Computed values

a collision-limit estimate on PBE0-D3(BJ) predicts that the gas-phase reaction Co(MeCp)(C2H4)2 → Co(MeCp)(C2H4) + C2H4 (remark: not checked against measurements; at the collision or kT/h limit) has a maximum possible log10 k∞ at 200 °C, k∞ in s⁻¹ of 13.0, a maximum possible log10 k∞ at 300 °C, k∞ in s⁻¹ of 13.1 and a maximum possible log10 k∞ at 400 °C, k∞ in s⁻¹ of 13.1.

a collision-limit estimate on PBE0-D3(BJ) gives the gas-phase reaction YCl → Y + Cl (remark: not checked against measurements) a maximum possible log10 k∞ at 200 °C, k∞ in s⁻¹ of -40.4, a maximum possible log10 k∞ at 300 °C, k∞ in s⁻¹ of -30.7 and a maximum possible log10 k∞ at 400 °C, k∞ in s⁻¹ of -23.9.

LC-ωPBE-D3(BJ)/SMD//B3LYP-D4 predicts that the aqueous cleavage of the Sb-O bond of Sb(OH)2-OSb(OH)2 (a cluster model of the native oxide of a III-V compound of Sb) by acid hydrolysis with H3O⁺ (3 further explicit waters, etchant at 1 mol/L, associative path) (remark: this method missed its lab check; probably too high, as the hydronium must stay beside the bond) has a free energy of the pre-reaction complex with respect to the isolated reactants at 25 °C of 18.4 kJ/mol, a Gibbs energy change from the separated reactants to the first intermediate (adduct) at 25 °C of 13.9 kJ/mol, a Gibbs free energy of the second transition state (H transfer) relative to the separated reactants at 25 °C of 24.3 kJ/mol, a G$_{rel}$ of intermediate 2 (adduct, 25 °C, reference: reactants at infinite separation) of 24.4 kJ/mol, a free energy of the third activated complex (H transfer) relative to the sum of the individual reactant free energies at 25 °C of 20.2 kJ/mol and an Int3 adduct free energy vs. free reactants (25 °C) of 16.8 kJ/mol.

r2SCAN ΔSCF gives Si on Ge's site next to interstitial O in diamond-cubic Ge (Fd-3m) (at the measured lattice, charge 0, atom: Si with 1 O at 1.61 Å and 3 Ge at 2.37 to 2.39 Å, part of the defect) (remark: such values missed their lab check; one k-point can split like atoms by about 0.3 eV; the frozen core may make Si's shifts 10 to 20% too large) a Si 2p core-level binding energy shift relative to substitutional Si on the Ge site in charge state 0 of 0.38 eV, an initial-state component of the Si 2p XPS chemical shift, referenced to silicon substituting for germanium in the 0 charge state of 0.03 eV and a final-state relaxation contribution to the Si 2p BE shift (reference: Si on the Ge sublattice at charge 0) of 0.35 eV.

r2SCAN+rVV10 gives a free-standing θ-Al$_2$O$_3$(001) slab (C2/m) with 6 cation layers (indexed on a 11.8 × 2.9 × 5.6 Å cell, 2×1 cell, with 1 × (O replaced by 2 F) on each face per 34 Å² cell) (remark: not checked against measurements) a separation of cation layers 1 and 2 (layer 1 outermost, mean of the two faces) of 2.617 Å, a separation of cation layers 2 and 3 (layer 1 outermost, mean of the two faces) of 2.841 Å and a separation of cation layers 3 and 4 (layer 1 outermost, mean of the two faces) of 2.607 Å.

ωB97M-V//ωB97X-D3(BJ) gives the gas-phase dissociation SbMe2(SMe)⁻ → SbMe2 + SMe⁻ (remark: not checked against measurements) a dissociation energy D_0 of 0.76 eV.

ωB97X-D3(BJ) predicts that gaseous tBuSH⁻ (doublet, in loosely held pieces, anion of: tert-butanethiol) (remark: the ion is at best metastable) has a closest C-H distance of 1.104 Å, a shortest C-C distance of 1.499 Å, a closest C-S distance of 3.676 Å and a closest S-H distance of 1.345 Å.

r2SCAN+rVV10 gives wurtzite-type AlN with zinc substituted on 8.33% and titanium on 8.33% of the cation sites ((0001) thin film under +2% biaxial strain, one quasirandom Al$_{40}$Zn$_4$Ti$_4$N$_{48}$ supercell) (remark: this method missed its lab check) a kt2 (electromechanical coupling) of 14.4 %.

DD-r2SCAN predicts that an Ir$_{\mathrm{In}}$ center in ZB InP (spin-polarized, total moment 0 μB at charge state +2 and 1 μB at charge state +1) (remark: such values missed their lab check) has a photon energy of vertical emission on electron capture at charge +2, if radiative of 0.95 eV, a vertical optical ionization energy, electron to the conduction band, initial charge state +1 of 1.29 eV, a vertical luminescence energy for valence-band hole capture, initial defect charge +1 of 0.18 eV and a vertical photoionisation energy for hole release from charge state +2 of 0.53 eV.

r2SCAN+rVV10 predicts that single Bi atom on Se-deficient freestanding monolayer 1H-WSe$_2$, two neighbouring Se atoms removed from the top surface (remark: this method missed its lab check) has a maximum binding energy over all sites, relative to the free atom (positive = bound) of 2.95 eV, a penetration transition-state energy vs. free atom of 3.73 eV, an energy of the Bi atom at its global minimum site, bulk Bi as reference of -0.40 eV, an energy relative to bulk Bi at the transition state for passing through of 6.28 eV, a most favorable site energy, adatom on the perfect sheet as reference of -2.66 eV and a ΔE$_{TS}$ for passing through the sheet (ref. adatom on pristine sheet) of 4.02 eV.

transition-state theory on optB88-vdW//r2SCAN+rVV10 predicts that the reaction [C4H9S]* + Ru(PhEt)(Et-chd) → [C4H9S]Ru(PhEt)* + Et-chd (Ru(PhEt)(Et-chd) = (1-ethyl-1,4-cyclohexadiene)(ethylbenzene)ruthenium) at a full inhibitor layer of butanethiol (bound by BuSH → C4H9S* + ½ H2; 5.6 per nm²) on clean TiN(100) (A = 1.78 nm², P = 10 Pa) (remark: not checked against measurements; from a constrained structure, not a true saddle; its electronic state is in doubt; the final products' energy is unknown; the reference layer relaxed to a lower form; with estimated vibrations) has a log10(r$_{net}$ / s⁻¹) per site at 150 °C, competing reactions neglected of -72.2, a log10(r$_{net}$ / s⁻¹) per site at 250 °C, competing reactions neglected of -58.7 and a log10(r$_{net}$ / s⁻¹) per site at 350 °C, competing reactions neglected of -49.4.

HSE06 ΔSCF on r2SCAN+rVV10 geometries gives an N atom (in C8H19HfN2; bonded to 2 C and Hf) of the adsorbed product of the step O-Hf(NEt2)3* → O-Hf(NEt2)(NEtCHMe)* + HNEt2 (earlier: Hf(NEt2)4 binds at O-H and loses NEt2 as HNEt2) on α-cristobalite SiO$_2$(101) slab with single (Q3) silanols at a coverage of 4.9 nm⁻² (adsorption density 0.61 nm⁻²) (remark: its lab check passed, but had no case like this; the product may have lower forms) a N 1s core-electron binding energy (CEBE) from the adsorbate-free substrate's vacuum level on a scale anchored to one measured line of 402.38 eV.